Calculated properties

formula	symmetry	system	method	electronic density of states near the Fermi level (within about 0.4 eV) [states/eV per atom]	energy difference ΔE with respect to the unstrained lattice [meV per atom]	average in-plane stress (tensile positive) [GPa]
niobium tungsten nickel germanide NbW3Ni4Ge4	Pm	(001) biaxial strain, ε = +1.5%	DFT-HSE06	0.297	6.201	4.822